With HSE06+BSE, we obtain for GaNF (space group C2/m) a binding energy E_b of the lowest-energy direct exciton of 0.983 eV, a spectral position of the lowest-energy bright exciton of 3.153 eV and a real part of the complex refractive index at 589 nm with excitonic effects of 2.239.
With G0W0+BSE, we obtain for AsF3 (space group Ama2) a binding energy E_b of the lowest-energy direct exciton of 2.130 eV, a spectral position of the lowest-energy bright exciton of 7.177 eV, a strong-absorption onset (α = 10 μm⁻¹) of 6.963 eV, a R(589 nm) of 4.435 %, a n(589 nm) of 1.534 and a n(193 nm) of 1.958.
Calculations on Cs2LiAgBr2Cl2 (space group Pmm2) with HSE06+BSE yield a binding energy E_b of the lowest-energy direct exciton of 0.960 eV, a spectral position of the lowest-energy bright exciton of 3.572 eV, a strong-absorption onset (α = 10 μm⁻¹) of 3.481 eV, a R(589 nm) of 9.200 % and a n(589 nm) of 1.871.
With HSE06+BSE, we obtain for SrN6 (space group P2_1/m) (at the lattice parameters of BaN6) a binding energy E_b of the lowest-energy direct exciton of 2.807 eV.
With HSE06+BSE, we obtain for CaAgAsS4 (space group I-4) a binding energy E_b of the lowest-energy direct exciton of 0.698 eV.
Calculations on reidite (ZrSiO4) (space group I41/a) (at 12 GPa) with HSE06+BSE yield a binding energy E_b of the lowest-energy direct exciton of 0.777 eV, a spectral position of the lowest-energy bright exciton of 5.529 eV, a strong-absorption onset (α = 10 μm⁻¹) of 5.400 eV, a R(589 nm) of 12.63 % and a n(589 nm) of 2.103. When ZrSiO4 (phase not stated) at ambient pressure is measured, the refractive index is 1.94 (average over directions).
With HSE06+BSE, we obtain for chromium sulfide chloride (CrSCl) (space group P3m1) a binding energy E_b of the lowest-energy direct exciton of 1.103 eV and a spectral position of the lowest-energy bright exciton of 2.364 eV.
With HSE06+BSE, we obtain for carbon tetrafluoride phase II a binding energy E_b of the lowest-energy direct exciton of 3.400 eV, a spectral position of the lowest-energy bright exciton of 9.604 eV and a real part of the complex refractive index at 589 nm with excitonic effects of 1.340.
Calculations on scandium niobate (ScNbO4) (space group C2/c) with G0W0+BSE yield a binding energy E_b of the lowest-energy direct exciton of 0.801 eV and a real part of the complex refractive index at 589 nm with excitonic effects of 2.293.
Calculations on SbN9 (space group R-3) with HSE06+BSE yield a binding energy E_b of the lowest-energy direct exciton of 1.436 eV and a spectral position of the lowest-energy bright exciton of 3.279 eV.
With G0W0+BSE, we obtain for HfZr2TiO8 (space group C222) a binding energy E_b of the lowest-energy direct exciton of 0.625 eV, a spectral position of the lowest-energy bright exciton of 4.317 eV and a real part of the complex refractive index at 589 nm with excitonic effects of 2.177.
Calculations on C6H12N2O8 (space group P-1) with HSE06+BSE yield a binding energy E_b of the lowest-energy direct exciton of 4.041 eV and a spectral position of the lowest-energy bright exciton of 4.216 eV.